Q: What does r2SCAN meta-GGA give for an O atom (bonded to 4 Zn; 3.06 Å from the defect) at interstitial H (charge -1; as H on metal; nearest metals Ga at 1.6 Å, Zn at 2.1 Å, Zn at 3.0 Å, In at 3.2 Å and Zn at 3.3 Å) in a-InGaZnO (In:Ga:Zn = 1:1:2) (remark: not checked against measurements; a learned potential made the glass; usually not the lowest form at this charge; includes a lasting rearrangement of the glass; without the cell's charged background, about 0.2 eV higher per unit of positive charge; with the core hole its sign may differ)?
A: The initial-state oxygen 1s core-electron binding energy minus its mean value in the film without defects is 0.25 eV and the initial-state oxygen 1s core-electron binding energy minus that of the same atom without the defect is -0.01 eV.

Task: estimate the DFT (PBEsol) result for a Si-for-Al substitution in B2 AlNi (Pm-3m, no. 221) (remark: not checked against measurements).
Answer: triply degenerate eigenvalue of the elastic dipole tensor (> 0 for dilatation of the crystal) -2.2 eV

Task: estimate the rev-vdW-DF2//r2SCAN+rVV10 result for the etch step *Ga + *OH + HF(g) → *Ga-F + H2O(g) (HF turning OH into H2O) on hydroxylated β-Ga2O3(010), with 5.8 terminal OH and 5.8 bridging OH per nm² (1.37 nm² cell) (remark: not checked against measurements).
Answer: activation energy from the adsorbed state 0.24 eV, transition-state energy relative to the separated reactants -0.62 eV and ΔE‡_rev (adsorbed products → TS) 0.46 eV

Task: estimate the PBEsol ΔSCF on r2SCAN+rVV10 geometries result for a C atom (in C5H13O2Si; bonded to 2 H and 2 C) of the adsorbed product of the step O-H* + Si(nPr)(OMe)3 → O-Si(nPr)(OMe)2* + MeOH on hydroxylated (-111) surface of monoclinic HfO2 with 2.3 terminal and 2.3 bridging OH groups per nm² (at a coverage of 0.76/nm²) (remark: not checked against measurements; the product may have lower forms).
Answer: core-level C 1s binding-energy shift (relative to C bonded to 2 H and 2 C in gaseous Si(nPr)(OMe)3) -0.89 eV